DFT results

Compound	Space group	Theory	Conduction-band density-of-states effective mass [m_0]	Effective density of states in the conduction band at 300 K [cm⁻³]	Splitting between the lowest and second-lowest conduction bands [eV]	Hole eff. mass [m_0]	Density-of-states mass m_d* for holes [m_0]	Effective DOS N_v (T = 300 K) [cm⁻³]
Mo2Te3Se	P3m1, no. 156	r2SCAN+rVV10	2.3	8.9e+19	0.45	1.6	1.9	6.8e+19